DFT results

Cu$_{9}$FeTi$_{2}$ [P4/mmm], using the Ti$_{2}$FeNi$_{9}$ cell parameters; HSE06 hybrid DFT; average DOS within approximately ±0.4 eV of the Fermi level: 0.455 states/eV per atom; spin polarisation of the electronic states near the Fermi level: 4.03 %; highest spin magnetic moment among all atomic sites: 3.006 μB
V$_{3}$TaB$_{4}$ [Cm], ordered Imm2 structure; BEEF-vdW; average DOS within approximately ±0.4 eV of the Fermi level: 0.318 states/eV per atom